DFT results

Compound, Space group, System, Theory, Remark, Result
amorphous indium gallium zinc oxide with an atomic ratio of In:Ga:Zn = 3:2:1, -, "O atom (neighbours Ga at 1.90 Å (which has 5 O), Zn at 1.99 Å (5 O), In at 2.10 Å (6 O); 2.47 Å from the defect) at an O vacancy (charge 0; the missing O was bonded to 1 In and 2 Ga; nearest metals Ga at 1.5 Å, Ga at 1.7 Å, In at 2.7 Å, Ga at 3.3 Å and Zn at 3.6 Å)", r²SCAN with half a core hole, such values missed their lab check; a learned potential made the glass, "ΔE_onset (O K-edge XAS, relative to the same atom without the defect) -0.26 eV; O K-edge absorption centroid shift relative to the same atom without the defect -0.52 eV"
single In_ad on Si(111) with all top-layer Si atoms singly Cl-terminated, -, -, r²SCAN+rVV10, this method missed its lab check on metal adatoms; may depend on the cell and k-mesh, Eb of the adatom relative to the free atom (negative = bound) -1.558 eV
reaction CH3* → CH2* + H* on Si-terminated NiSi2(111) precovered with 3.5 CH3 per nm², -, simulation cell of 1.15 nm² in the surface plane, r²SCAN+rVV10//rev-vdW-DF2, not checked against measurements, ΔE_rxn (species adsorbed separately) 0.88 eV
oxidative attack of H2SO5 in water on the Si–Si bond of SiH(OH)-Si at a (100)-type edge of the hydrogen-terminated Si10 cage model of silicon, -, "3 extra explicit water molecules, etchant 1 M with components pre-complexed, non-lowest alternative, concerted one-step oxidation", r²SCAN-D4/SMD//B3LYP-D4, this method missed its lab check, Gibbs energy of activation at 25 °C taken as the largest increase from the reactants or any preceding minimum 67.2 kJ/mol
a-In-Ga-O (cation ratio In:Ga = 2:1), -, "In atom (bonded to 6 O; 3.41 Å from the defect) at interstitial H (charge +1; as a hydroxyl; nearest metals In at 2.5 Å, In at 2.6 Å, In at 2.7 Å, In at 2.7 Å and Ga at 3.2 Å)", r²SCAN, "such values missed their lab check, which had only other elements; a learned potential made the glass", ¹¹⁵In nuclear quadrupole coupling constant (C_Q) 309 MHz; quadrupolar asymmetry 0.35
ordered Hf0.5Zr0.5O2, No. 7, "Ta-Ga pair (Ta_{Hf}–Ga_{Hf}), ordered alloy, lowest-energy configuration for each charge state", r²SCAN, not checked against measurements, "lowest principal value of the force dipole tensor at defect charge q = 0 (positive when it dilates the crystal) -8.9 eV; second-largest principal component of the elastic dipole tensor for charge state 0 (positive if the defect expands the lattice) -8.1 eV; highest principal component of the elastic dipole tensor, P_max (charge state 0, positive for expansion of the host) 0.4 eV"
2H-WSe2, P63/mmc, "O on Se's site next to a vacancy of W, 2H polytype, at the measured lattice, charge -3, Cs symmetry", RPBE, -, average O–W bond length over 2 bonds to the defect O 1.969 Å
cubic AlIr, No. 221, Rh substitutional on Al, PBEsol on r²SCAN geometries, not checked against measurements; may not be converged with the cell's size, heat of solution of rhodium (references: bulk Rh and bulk Al) 2.67 eV
Mo(CO)6 adsorbed on Mo(321) precovered with 10.8 O per nm², -, 1.67 nm² cell, optB88-vdW//rev-vdW-DF2, the same calculation in rev-vdW-DF2 missed its lab check on clean surfaces; an adsorbed state may be short-lived; it binds differently on the clean surface, "E_ads − E_ads(clean surface), positive if weaker 4.27 eV"
elementary step *Si2H6 → *SiH3SiH2 + *H on Si-terminated C54-TiSi2(111) in the presence of 1.7 preadsorbed C6H6 per nm², -, simulation cell of 1.82 nm² in the surface plane, harmonic transition-state theory on r²SCAN+rVV10//rev-vdW-DF2, the same calculation in rev-vdW-DF2 missed its lab check on clean surfaces' barriers, log10 of the backward rate constant in site⁻¹ s⁻¹ at 300 °C and unit coverages 9.6; decadic logarithm of the reactive sticking coefficient at 300 °C in the absence of blocking by the layer 0.0
monoclinic ZrO2, P21/c, "F on O's site next to Ti on Zr's site, charge -1, spin 1, on the O site with 3 Zr at a mean 2.09 Å, about C1 symmetry, nucleus: Zr with 7 O at 2.09 to 2.27 Å, 3.28 Å from the atom with the most spin", r²SCAN on HSE06 geometries, not checked against measurements, ⁹¹Zr nuclear quadrupole coupling constant (NQCC) 13.7 MHz
tetragonal SiO2, No. 92, "α-cristobalite structure, shear system (010)[100], remaining stresses zero", RPBE, -, true shear stress at a shear strain of 42% 11.3 GPa; true shear stress at a shear strain of 45.5% 12.4 GPa; true shear stress at a shear strain of 49% 13.6 GPa; true shear stress at a shear strain of 52.5% 14.7 GPa
bare GaP(110), -, "neutral Cd atom on Ga's site, 1.25 nm² slab cell", r²SCAN+rVV10, this method missed its lab check, "segregation energy from the 6th layer to the outermost layer, negative when segregation is favoured -0.59 eV; E_seg (layer 6 → layer 2), negative if favorable -0.26 eV; E_seg (layer 6 → layer 3), negative if favorable -0.11 eV; layer-6-to-layer-4 segregation energy, negative values favour segregation -0.02 eV"
clean TiN(100) surface after addition of 8.4 O/nm², -, "recoil ejection of TiO4 from the surface, outward kick normal to the surface on all of TiO4 including shared ligands, 1 Ti-N and 4 O-Ti bonds to the surface, Ti 0.25 Å below the highest atom, A = 0.71 nm², T = 0 K", RPBE on r²SCAN geometries, not checked against measurements, rigid separation energy of neutral TiO4 from the surface (no atoms relaxed) 19.70 eV
cubic Al2Pt, No. 225, "Mg substitutional on Pt, rich limits from the elemental reference phases or the onset of spontaneous vacancy formation, neglecting secondary compound phases", RPBE on r²SCAN geometries, not checked against measurements, heat of solution of bulk magnesium at the Pt-rich limit 3.84 eV; heat of solution of bulk magnesium at the Al-rich limit 1.20 eV
SiCl4* on CoSi2(111) (Si-terminated) with 5.4 Co per nm² pre-adsorbed, -, simulation cell of 1.12 nm² in the surface plane, RPBE//rev-vdW-DF2, the same calculation in rev-vdW-DF2 missed its lab check on clean surfaces, adsorption energy ΔE_ads (exothermic negative) 0.15 eV
SiHCl3* dissociation into SiCl3* and H* on Si-terminated Mo3Si(110) with 14.8 preadsorbed F atoms per nm², -, simulation cell of 1.35 nm² in the surface plane, optB88-vdW//rev-vdW-DF2, "not checked against measurements; the surface itself rearranges; the layer rearranges into a lower form than its reference; the layer rearranges into a higher form than its reference, and a lower one may exist; the layer has a lower arrangement that the search missed; may include a further rebuilding of the surface", ΔE_rxn (species adsorbed separately) 0.06 eV
bare Ta(110), -, "surface Ta atom (bonded to 10 Ta, and to Cl and Si of the adsorbate; 0.1 Å above the adsorbate-free surface's top heavy atom; one of 2 alike) beside reacted SiH2Cl2 (split into SiH (on Ta), H (on Ta) and 2 × Cl (on Ta)), coverage 0.81 per nm²", PBEsol ΔSCF on r²SCAN+rVV10 geometries, "its lab check passed, but had no case like this; other products may be lower", "Ta 4f7/2 binding energy (referenced to the Fermi level, calibrated to one measured line) 22.16 eV; Ta 4f7/2 BE shift from the substrate signal 0.59 eV"
otherwise clean Si(001)-2×1 with one C atom occupying the closest equivalent top site that is not bonded to the site, -, "reaction SiH2Cl* → SiHCl* + H* (decomposition of an adsorbed fragment; the group's H moves to a surface Si atom that is three or more bonds from its site, and its Si atom bonds to a surface C atom that is two bonds from its site) at the two atoms of one dimer (Si-SiH2Cl and Si-Cl), 2.36 nm² slab cell", RPBE//r²SCAN+rVV10, not checked against measurements; the reference surface relaxed to a lower form, "reaction energy (negative = exothermic) -0.14 eV; energy of reaction to the product, lowest-energy site found -0.68 eV"
added helium atom in amorphous W2N, -, "in one cell, at the most stable site, with nearby atoms N 2.14, N 2.26, N 2.38, N 2.45, W 2.57, W 2.82, W 2.85, W 2.86, W 2.95, W 3.23, W 3.23, W 3.27 Å away", r²SCAN, a learned potential made the glass, Bader charge on He -0.06 e; approximate partial molar volume of helium (per atom) 2.7 Å3; max. host atom displacement (N moves most) 0.19 Å
amorphous indium gallium zinc oxide with an atomic ratio of In:Ga:Zn = 3:1:1, -, "Zn atom (bonded to 4 O; 3.26 Å from the defect) at interstitial H (charge -1; as a hydroxyl; nearest metals Ga at 2.5 Å, In at 2.6 Å, In at 2.7 Å, Zn at 2.8 Å and In at 2.8 Å)", r²SCAN, "not checked against measurements; a learned potential made the glass; it may ionize in a larger cell; metals trap two of the electrons, and in HSE06 such forms are almost never as stable as charge +1; without the cell's charged background, about 0.2 eV higher per unit of positive charge; with the core hole its sign may differ", "initial-state Zn 1s binding energy relative to the average for zinc in the defect-free film -0.01 eV; ΔEB(Zn 1s, initial state) with respect to the same site in the defect-free cell 0.21 eV"
CuAu-I ordered In0.5Ga0.5As, No. 115, "Re substitutional on Ga, ordered alloy, lowest-energy configuration for each charge state", HSE, not checked against measurements, (+1/0) charge transition level above the VBM 0.43 eV; pressure coefficient of the (+1/0) transition level relative to the valence band maximum -15 meV/GPa; pressure derivative of the (+1/0) level depth below the conduction-band minimum 119 meV/GPa
pristine copper (111) substrate, -, "Cl atom (bonded to 2 Al) of intact adsorbed Al2Cl6, 1.14 nm⁻² coverage", PBEsol ΔSCF on r²SCAN+rVV10 geometries, "its lab check passed, but had no case like this; partly dissociated, with a bond stretched by over 18%; at best metastable, as a reacted form is lower", "Cl 2p3/2 binding energy (referenced to the Fermi level, calibrated to one measured line) 199.97 eV"
gas-phase addition MoOCl4 + SiH3N(CH3)2 → Mo(N(CH3)2)(SiH3O)Cl4, -, -, ωB97X-D3(BJ), -, first reactant's Hirshfeld charge on molybdenum 0.82 e; reacting Si-N bond distance in reactant 2 1.72 Å; MBO of the reacting Si–N bond in reactant 2 1.11; Hirshfeld atomic charge q(Si) in the second reactant 0.34 e
perovskite BaTiO3 with 1 In substituting for Ti and 1 H interstitial per 8 formula units, -, "stress-free P1 cell, most stable ordering found, pseudocubic frame with a ≤ b ≤ c", DFT-LDA, the same calculation in PBEsol on the r2SCAN+rVV10 structure missed its lab check, optical dielectric constant along the a axis 5.83; electronic dielectric constant ε∞ along b 5.61; high-frequency dielectric constant along c 5.53
Ga dangling bond with three N back-bonds plus an added S atom near the interface between SiO2 and the polar faces of GaN, -, "depth 0.7 Å in the GaN, Ga-polar (0001) face against SiO2, interface 1", HSE, "one site in one model; the site was built around H, so may be tight; a lower structure may be missing; the passivant also bonds to other atoms; not checked against measurements", "passivation reaction energy (negative if exothermic) exchanging atoms with orthorhombic S8 (Fermi level at mid-gap of GaN) 0.18 eV; passivation reaction energy (negative if exothermic) from H2S, releasing H2 (Fermi level at mid-gap of GaN) 0.60 eV"
cubic Al, No. 225, "kink in the close-packed type-B ledge, whose riser is a triangular microfacet, on the (111) surface, from the unreconstructed (17 19 9) vicinal surface, kink spacing 12.8 Å, terrace width 8.2 Å", LDA on rescaled PBEsol geometries, the same calculation in r2SCAN+rVV10 missed its lab check; not converged with the slab's thickness or the k-mesh, kink energy 61 meV; inverse linear density of thermal kinks estimated at 25 °C with no kink–kink interaction 1.8 nm; inverse linear density of thermal kinks estimated at 200 °C with no kink–kink interaction 0.92 nm; inverse linear density of thermal kinks estimated at 400 °C with no kink–kink interaction 0.69 nm
amorphous indium gallium zinc oxide with an atomic ratio of In:Ga:Zn = 1:4:1, -, "O atom (bonded to 1 In and 3 Ga; 3.99 Å from the defect) at interstitial H (charge -1; as a hydroxyl; nearest metals Zn at 2.4 Å, Ga at 2.5 Å, Zn at 2.6 Å, Ga at 2.6 Å and In at 3.1 Å)", r²SCAN, "not checked against measurements; a learned potential made the glass; metals trap two of the electrons, and in HSE06 such forms are almost never as stable as charge +1; includes a lasting rearrangement of the glass; without the cell's charged background, about 0.2 eV higher per unit of positive charge; with the core hole its sign may differ", "initial-state O 1s binding energy relative to the average for oxygen in the defect-free film -0.16 eV; ΔEB(O 1s, initial state) with respect to the same site in the defect-free cell 0.07 eV"
zinc-blende GaP, F-43m, "Nb on Ga's site, net spin 2 μB at charge 0 and 1 μB at charge -1", DD-r²SCAN, the spin is unsure, generalised configuration coordinate offset ΔQ between the 0 and -1 charge states 0.96 amu^½ Å; maximum atomic displacement between charge states 0 and -1 0.05 Å
reaction Rh(cod)(Cp)* + O* → Rh(Cp)* + cyclo[CH(O)CH2CH2CHCHCH2CH2CH]* on Rh(111) precovered with 5.1 O per nm², -, "1.57 nm² cell, cod: 1,5-cyclooctadiene", harmonic transition-state theory on rev-vdW-DF2, "this method missed its lab check on clean surfaces' barriers; the barrier may be too high, as the path starts above the reactants' lowest state; only an estimate, as no saddle converged; may be too fast, as any rise to the separated fragments isn't counted", "log10 k_fwd (s⁻¹ per site, unit coverages) at 200 °C -19.5; log10 k_fwd (s⁻¹ per site, unit coverages) at 300 °C -13.9; log10 k_fwd (s⁻¹ per site, unit coverages) at 400 °C -9.9"
reaction Rh(CH2CHCH2)(CO)2* → Rh(CH2CHCH2)(CO)* + CO* on Si-terminated MnP-type RhSi(011) (axes b < a < c) precovered with 3.8 N(CH3)2 per nm², -, simulation cell of 1.58 nm² in the surface plane, RPBE//rev-vdW-DF2, the clean surface's value is doubtful, "change in apparent activation energy relative to the clean surface, both measured from the gas phase 2.35 eV"
one Se atom on free-standing graphene with a single C vacancy whose 3 rim atoms are replaced by N, -, -, transition-state theory on r²SCAN+rVV10, "not checked against measurements; bonds of the sheet break open; the atom probably desorbs more easily than it passes; rough, by a factor of ten or more; no tunnelling", "decimal logarithm of the 25 °C crossing rate in s⁻¹ over the through-sheet barrier from the as-landed state -49.0; base-10 logarithm of the rate prefactor in s⁻¹ for passing through the sheet from the landing position, T = 25 °C 12.0; decimal logarithm of the 400 °C crossing rate in s⁻¹ over the through-sheet barrier from the as-landed state -15.0; base-10 logarithm of the rate prefactor in s⁻¹ for passing through the sheet from the landing position, T = 400 °C 12.0"